Simulation summary

- 4H-SiC in P63mc, Pd on Si's site, on the hexagonal site of Si, net spin 2 μB at charge 0 and 3 μB at charge -1: DFT-HSE06 mass-weighted displacement ΔQ between the charge states (0/-1) 0.66 amu^½ Å, largest displacement of an atom between the charge states (0/-1) 0.08 Å
- HfO2 in #29, hafnium-site titanium (Ti_{Hf}), spin state with total moment 0 μB for defect charge 0 and 1 μB for defect charge -1: DFT-r2SCAN mass-weighted displacement ΔQ between the charge states (0/-1) 1.71 amu^½ Å, largest displacement of an atom between the charge states (0/-1) 0.15 Å
- diamond cubic Si in #227, complex of a substitutional germanium impurity and a silicon vacancy (Ge_{Si}–V_{Si}), M_tot = 0 μ_B at q = 0, M_tot = 1 μ_B at q = -1, metastable state at q = -1: HISS (remark: the spin is unsure) mass-weighted displacement ΔQ between the charge states (0/-1) 3.94 amu^½ Å, largest displacement of an atom between the charge states (0/-1) 0.36 Å
- alpha-quartz SiO2, interstitial gold (Au_{i}), M_tot = 1 μ_B at q = 0, M_tot = 0 μ_B at q = -1, metastable state at q = -1: HISS (remark: one charge is never the lowest (negative U)) mass-weighted displacement ΔQ between the charge states (0/-1) 3.28 amu^½ Å, largest displacement of an atom between the charge states (0/-1) 0.26 Å
- beta-Si3N4 in P63/m, Si on N's site next to a vacancy of N, on the N site with 3 Si neighbours at a mean 1.73 Å and the N site with 3 Si neighbours at a mean 1.74 Å, net spin 0 μB at charge +2 and 1 μB at charge +1, in a metastable form at charge +2: DD-r2SCAN mass-weighted displacement ΔQ between the charge states (+2/+1) 2.15 amu^½ Å, largest displacement of an atom between the charge states (+2/+1) 0.28 Å
- α-GaN, interstitial tungsten (W_{i}), M_tot = 2 μ_B at q = +2, M_tot = 1 μ_B at q = +1, metastable state at q = +1: DFT-r2SCAN mass-weighted displacement ΔQ between the charge states (+2/+1) 2.28 amu^½ Å, largest displacement of an atom between the charge states (+2/+1) 0.17 Å
- InGaZnO4 in #10, complex of indium-site tin and an oxygen-site vacancy (Sn_{In}–V_{O}), ordered cation sublattice, In site [6 O, avg. 2.19 Å] and O site [1 Ga + 3 In, avg. 2.15 Å], net moment 0 μB (charge +3) and 1 μB (charge +2), charge +2 in a metastable configuration: DFT-r2SCAN (remark: one charge is never the lowest (negative U); the pair isn't bound at some charges) mass-weighted displacement ΔQ between the charge states (+3/+2) 7.89 amu^½ Å, largest displacement of an atom between the charge states (+3/+2) 0.63 Å
- Si2N2O in #36, silicon-site vacancy (V_{Si}), M_tot = 0 μ_B at q = 0, M_tot = 1 μ_B at q = -1, metastable state at q = -1: DFT-HSE06 (remark: one charge is never the lowest (negative U)) mass-weighted displacement ΔQ between the charge states (0/-1) 1.33 amu^½ Å, largest displacement of an atom between the charge states (0/-1) 0.12 Å